DFT results

Q: What does DFT-PBEsol give for InNiVBr6 (space group #149) (remark: not the ground state)?
A: The elastic modulus C13 is 10.16 GPa, the elastic modulus C33 is 13.83 GPa, the elastic modulus C44 is 11.49 GPa, the maximum site-projected spin moment is 2.011 Bohr magnetons, the Poisson's ratio νH in the Hill approximation is 0.236 and the polycrystalline longitudinal sound velocity is 2.603 km/s.

Q: What does MACE-MPA-0 (machine-learned potential) give for Sc2GeSb (space group #166)?
A: The Hill-averaged shear modulus GH is 17.19 GPa, the Young's modulus E in the Hill approximation is 47.31 GPa, the elastic modulus C11 is 84.21 GPa, the elastic modulus C12 is 43.74 GPa, the elastic modulus C13 is 59.77 GPa and the elastic modulus C33 is 83.61 GPa.

Task: estimate the DFT-HSE06 result for TiRhGa (space group #194).
Answer: cell volume per atom 14.4 Å^3/atom

Q: What does DFT-r2SCAN give for Co2Ni3Ag (space group #123) (+0.75% biaxial strain in the (001) plane) (remark: without LO-TO splitting)?
A: The highest phonon wavenumber at q = 0 (without LO–TO splitting) is 271 cm^-1.

Task: estimate the DFT-r2SCAN result for LiCo2Si (space group Fm-3m) (on the lattice of MnCo2Si).
Answer: net spin moment 0.00 μB per atom

Task: estimate the LC-ωPBE result for ZrTi2Ni3Si3 (space group #156) (-1.5% biaxial strain in the (0001) plane).
Answer: calculated band gap 4.90 eV

Q: What does r2SCAN+rVV10 give for Cd2MnI6 (space group #162)?
A: The net spin moment is 0.56 μB per atom.

Q: What does HISS give for Sc2Si3Ge (space group #166)?
A: The lowest zone-center optical phonon frequency (negative if imaginary) is 82.88 cm^-1.

Q: What does PET-MAD-S 1.6 (machine-learned potential) give for WRuN2 (space group P3m1) (remark: doubtful: it relaxed to a cell whose proportions differ from the given one's by over 8%)?
A: The cell volume per atom is 11.8 Å^3/atom.

Q: What does DFT-r2SCAN give for Ga5Al2P3Sb4 (space group #160) (+1.5% biaxial strain in the (0001) plane)?
A: The cell volume per atom is 25.7 Å^3/atom.

Q: What does SG4 give for KZrF5 (space group #71) (remark: doubtful: it includes the strain energy of another functional's geometry)?
A: The formation energy per atom is -3.45 eV/atom.

Q: What does r2SCANh give for CaO2 (space group C2/c) (-4.5% biaxial strain in the (001) plane, other dimensions held)?
A: The calculated band gap is 4.80 eV.